DFT results

Formula; Symmetry; Theory; Elastic Debye temperature [K]
HfMoFe2Sb2; R3m; DFT (PBEsol); 370.0
Fe2CoNi3O8; R-3m; PET-OMat-S (machine-learned potential); 540.5
Fe2W2Ni; Cmmm; PET-OMat-S (machine-learned potential); 359.0
LaTh3Zn2; Fmm2; PET-MAD-S 1.6 (machine-learned potential); 154.6
CuAu-ordered Ga2AsP; P-4m2; PET-OMAD-S (machine-learned potential); 349.2
Hf2GeN2O3; Cmc2_1; MACE-MPA-0+D3(BJ) (machine-learned potential); 408.1
Sn3Si2GeO12; P2; MACE-MPA-0 (machine-learned potential); 289.8
In2GaSb3; Imm2; DFT (PBEsol); 210.4
LaYNb2O8; P2; MACE-MPA-0 (machine-learned potential); 441.2
SnGe4Si; Imm2; PET-OMat-S (machine-learned potential); 312.1
Cd8S4Te3Se; P3m1; PET-OMAD-S (machine-learned potential); 168.2
Ti4Fe8Sn3C; Pm-3m; PET-OMat-S (machine-learned potential); 437.7